First-principles data

orthorhombic Ga₃Zn₆Au₃SrBa₂ (Fmm2, No. 42)
functional: DFT-r2SCAN
computed band gap: 0.00 eV

monoclinic NiGeP₃ (Cc, No. 9), (0 1 0) surface, 15.8 Å thick
functional: DFT-r2SCAN
work function: 4.56 eV

monoclinic GaInCu₂Se₂Te₂ (C2, No. 5), (1 0 0) surface, 11.8 Å thick
functional: DFT-r2SCAN
ionization energy: 4.90 eV

Pt2Cu5Zn (Pbam), Mn substituting for Cu (site 3 of 3), 1 in 20
functional: DFT-PBEsol
density of states within about 0.4 eV of the Fermi level: 0.271 states/eV per atom
spin polarisation near the Fermi level: -4.87 %
net spin moment of the cell: 4.389 μB
largest spin moment on one atom: 3.705 μB

Zr6AuAg (I4/mmm), (100) surface, 9.0 Å film
functional: DFT-HSE06
remark: doubtful: it includes the strain energy of another functional's geometry
surface energy: 1.68 J/m2

orthorhombic Sn₂Ag₃Ni₃ (Pmm2, No. 25), neutral Ni_Sn defect (site 2 of 2), 32-atom simulation cell
functional: DFT (LDA)
density of states within about 0.4 eV of the Fermi level: 0.729 states/eV per atom

tetragonal SnPb₃Se₄ (I4/mmm, No. 139), (1 0 0) surface, 9.1 Å thick
functional: DFT-HSE06
remark: doubtful: it includes the strain energy of another functional's geometry
surface energy: 0.23 J/m2

orthorhombic Zn₆HfSc₅ (Cmmm, No. 65), (0 1 0) surface, 20.9 Å thick
functional: WC
remark: doubtful: it includes the strain energy of another functional's geometry
surface energy: 1.71 J/m2